First-principles data

Compound, Case, Functional, Remark, Result
"amorphous SiO2 after drying, with 1.4 free OH/nm² and exposed, strained Si centers", "C atom (in C5H7O2; bonded to 3 H and C; C-C 1.49 Å) of reacted acetylacetone (enol) (split into C5H7O2 (on Si) and H (on O)), coverage 0.69 per nm²", HSE06 ΔSCF on r2SCAN+rVV10 geometries, "its lab check passed, but had no case like this; one small patch, and a learned potential made the glass; the surface is metastable, as it has a lower form; other products may be lower", C 1s XPS peak position on a binding-energy scale zeroed at the adsorbate-free surface's vacuum level and calibrated with one measured line 291.16 eV
adsorbate-free cubic-phase TaN(100) with structural distortion, "C atom (bonded to 3 H and Si, and to Ta of the surface; one of 2 alike) of intact adsorbed SiMe3(NHSiMe3), coverage 0.65 per nm²", PBEsol ΔSCF on r2SCAN+rVV10 geometries, "its lab check passed, but had no case like this; the thin slab distorts; the surface is metastable, as it has a lower form; the slab is probably too thin, so it may be 0.4 eV off; at best metastable, as a reacted form is lower; the hole is probably overscreened in this small cell", "C 1s binding energy (referenced to the Fermi level, calibrated to one measured line) 285.30 eV"
clean W(110) surface, "C atom (bonded to 3 F and C; C-F 1.34 to 1.35 Å, C-C 1.51 Å) of intact adsorbed hexafluoroacetylacetone (enol), coverage 0.88 per nm²", r2SCAN ΔSCF on r2SCAN+rVV10 geometries, "its lab check passed, but had no case like this", "C 1s binding energy (referenced to the Fermi level, calibrated to one measured line) 291.41 eV"
bare Mo(110), "C atom (bonded to H and 2 C, and to 3 Mo of the surface; one of 2 alike) of intact adsorbed MgCp2, coverage 0.89 per nm²", PBEsol ΔSCF on r2SCAN+rVV10 geometries, "its lab check passed, but had no case like this; partly dissociated, with a bond stretched by over 18%", "C 1s binding energy (referenced to the Fermi level, calibrated to one measured line) 284.79 eV"
"(OH + H)/Si0.5Ge0.5(100) (Si–OH and Ge–H on each dimer, alternate sides of the row)", "C atom (in C6H18HfN3; bonded to 3 H and N; one of 6 alike) of the adsorbed product of the step O-H* + Hf(NMe2)4 → O-Hf(NMe2)3* + HNMe2, coverage 0.82 per nm²", r2SCAN ΔSCF on r2SCAN+rVV10 geometries, "its lab check passed, but had no case like this; one random arrangement of the alloy; the product may have lower forms", C 1s XPS peak position on a binding-energy scale zeroed at the adsorbate-free surface's vacuum level and calibrated with one measured line 290.34 eV
bare monoclinic HfO2(-111), "C atom (bonded to 3 H and O) of intact adsorbed MeOH, coverage 0.76 per nm²", r2SCAN ΔSCF on r2SCAN+rVV10 geometries, "its lab check passed, but had no case like this", C 1s XPS peak position on a binding-energy scale zeroed at the adsorbate-free surface's vacuum level and calibrated with one measured line 291.82 eV
Ir(111)-(2×2) with 0.25 ML of O in fcc sites, "C atom (bonded to H, 2 C and Mg, and to Ir of the surface) of intact adsorbed MgCp2, coverage 0.98 per nm²", RPBE ΔSCF on r2SCAN+rVV10 geometries, "its lab check passed, but had no case like this; partly dissociated, with a bond stretched by over 18%", "C 1s binding energy (referenced to the Fermi level, calibrated to one measured line) 284.01 eV"
gaseous thiophene, "C atom (bonded to H, C and S; one of 2 alike), isolated molecule", HSE06 ΔSCF on r2SCAN+rVV10 geometries, -, vacuum-referenced C 1s core-level binding energy calibrated against one experimental peak 290.78 eV; XPS chemical shift of C 1s vs. C bonded to 4 H in CH4(g) -0.06 eV